Formula & Space group & Case & Theory & Remark & Result \\
\hline
AlN & - & aluminum–nitrogen divacancy, net spin 1 μB at charge +1 and 0 μB at charge 0, in a metastable form at charge 0 & DD-r2SCAN & such barriers missed their lab check, and real ones can be far lower & Marcus hole-capture barrier, q = 0 0.62 eV \\
alpha-quartz GeO$_2$ & #152 & Al on the Ge site next to Si on the Ge site, charge +1, spin 1, about C1 symmetry, nucleus: Al with 4 O at 1.68 to 1.84 Å, part of the defect, 1.84 Å from the atom with the most spin & hybrid DFT (HSE06) & - & ²⁷Al quadrupolar coupling constant -18.0 MHz; EFG asymmetry parameter η 0.36; net unpaired spin inside the atomic Voronoi polyhedron -0.018 electrons; l = 0 projected spin population in the atom's PAW sphere -0.006 electrons; N$_p$↑ − N$_p$↓ in the atom's PAW sphere -0.013 electrons; d-orbital spin population in the atom's PAW sphere -0.003 electrons \\
an extra Cl atom in amorphous Ru70Ta30 & - & in one cell, at the highest saddle of the easiest endless path, with nearby atoms Ru 2.27, Ru 2.28, Ru 2.31, Ta 2.46, Ru 2.60, Ru 2.69, Ta 2.93 Å away, without zero-point energy & DFT (r2SCAN) & not checked against measurements; an unconverged hop may be higher; for H in metallic glasses such barriers are mostly above the measured ones; a learned potential made the glass & activation energy for permeation per atom relative to Cl$_2$ gas 2.87 eV; activation energy for diffusion 1.98 eV \\
Al(CH$_3$)$_3$* dissociation into Al(CH$_3$)$_2$* and CH$_3$* on Mo(110) with 2.9 preadsorbed (CH$_3$)$_3$CN per nm² & - & 1.75 nm² cell & harmonic transition-state theory on r2SCAN+rVV10//rev-vdW-DF2 & the same calculation in rev-vdW-DF2 missed its lab check on clean surfaces' barriers; an adsorbed state may be short-lived; may be too fast, as any rise to the separated fragments isn't counted & log10 of the forward rate constant in s⁻¹ at 200 °C 10.7; log10 of the forward rate constant in s⁻¹ at 300 °C 11.0; log10 of the forward rate constant in s⁻¹ at 400 °C 11.3 \\